Computed values

* reaction Ru(C6H6)(chd)* → Ru(cyclo[CH2CHCHCHCHCH])(C6H6)* + H* on Ru(0001) precovered with 1.3 chd per nm², 1.59 nm² cell, chd: 1,3-cyclohexadiene: harmonic transition-state theory on r2SCAN+rVV10//rev-vdW-DF2 (remark: the same calculation in rev-vdW-DF2 missed its lab check on clean surfaces' barriers; the search may have missed a lower arrangement of the layer; may be too fast, as any rise to the separated fragments isn't counted) log10 of the forward rate coefficient in s⁻¹ at 200 °C 2.7, log10 of the forward rate coefficient in s⁻¹ at 300 °C 4.5, log10 of the forward rate coefficient in s⁻¹ at 400 °C 5.7
* the reaction CH3CH2C* → CH3CHC* + H* on Rh(211): harmonic transition-state theory on optB88-vdW//rev-vdW-DF2 (remark: the same calculation in rev-vdW-DF2 missed its lab check on barriers) log10 of the forward rate coefficient in s⁻¹ at 200 °C 6.8, log10 of the forward rate coefficient in s⁻¹ at 300 °C 7.9, log10 of the forward rate coefficient in s⁻¹ at 400 °C 8.6, log10 of the backward rate constant in site⁻¹ s⁻¹ at 300 °C and unit coverages 6.5
* CHCHO(a) → CCHO(a) + H(a) on the Mo(321) facet: harmonic transition-state theory on rev-vdW-DF2 (remark: this method missed its lab check on barriers) log10 of the forward rate coefficient in s⁻¹ at 200 °C 10.4, log10 of the forward rate coefficient in s⁻¹ at 300 °C 10.9, log10 of the forward rate coefficient in s⁻¹ at 400 °C 11.2, log10 of the backward rate constant in site⁻¹ s⁻¹ at 300 °C and unit coverages 4.1
* the reaction CH3OH* → CH3O* + H* on Ir(211): harmonic transition-state theory on r2SCAN+rVV10//rev-vdW-DF2 (remark: the same calculation in rev-vdW-DF2 missed its lab check on barriers) log10 of the forward rate coefficient in s⁻¹ at 200 °C 7.7, log10 of the forward rate coefficient in s⁻¹ at 300 °C 8.6, log10 of the forward rate coefficient in s⁻¹ at 400 °C 9.2, log10 of the backward rate constant in site⁻¹ s⁻¹ at 300 °C and unit coverages 0.5, log10 of the reaction probability per incident gas molecule at 300 °C 0.0